Computed values

A surface Ru atom (bonded to H and 9 Ru; 1.2 Å below the adsorbate-free surface's top heavy atom) beside intact adsorbed NEt3 on Ru(0001), with a quarter layer of O in hcp hollows (2×2) (coverage 0.99 per nm²) was studied in r2SCAN+rVV10, where its r(Ru-H) equals 1.96 angstrom, its shortest Ru–Ru bond length equals 2.57 angstrom and its longest Ru–Ru bond length equals 2.72 angstrom.